Computed values

1. Sb4Sc3BiSe6Te6 in Pm: HSE06+D3 calculated band gap 0.92 eV
2. MgAc2O4 in I4/mmm, (100) slab, d_slab = 9.8 Å: LDA ionization potential 4.07 eV
3. Sn3As2Se6 in P-3, neutral Se monovacancy, 33-site supercell, all Δμ = 0 relative to the elemental phases: PET-OMat-S (machine-learned potential) formation energy 1.02 eV
4. Ta2CN in P-6m2: HSEsol density of states within about 0.4 eV of the Fermi level 0.390 states/eV per atom